With evGW@r2SCAN, we obtain for Li2ZnGeSe4 (space group I-42m) a calculated Eg of 3.19 eV. In experiments on Li2ZnGeSe4 (monoclinic, Pc), the band gap is 1.86 eV.
Calculations on Ge2MnTe4 (space group C2/m) with rev-vdW-DF2+SOC yield a calculated Eg of 0.00 eV.